## EuCu in Pnma
r2SCAN results
average volume per atom: 24.8 Å3/atom

## LiBiF4 in Pmmn
HSE06 results
ΔHf: -2.63 eV/atom

## Pd2 Si2 Y1 in P4/nmm, #129
r2SCAN results
ΔHf: -0.92 eV/atom

## Cl1 H1 Sc1 in R-3m, #166
vdW-DF3-opt2 results
total magnetic moment per atom: 0.00 μ_B/atom

## KZr3Te6 in R-3
r2SCAN results
average volume per atom: 37.7 Å3/atom

## Ba1 In2 Te4 in I422, #97
HSEsol results
calculated Eg: 1.51 eV

## yttrium trifluoride in P31c, #159
r²SCAN0 results
ΔHf: -4.58 eV/atom
experiment: YF3 (Pnma): formation enthalpy -1718.8 kJ/mol (298 K)

## Ac1 Mn1 O3 in Pm-3m, #221
r2SCAN results
largest atomic magnetic moment: 3.39 μ_B
volume magnetization μ0M: 0.75 T
unsigned degree of spin polarisation at EF: 100 %
energy of the lowest non-ferromagnetic order relative to the ferromagnetic state: 107 meV per magnetic atom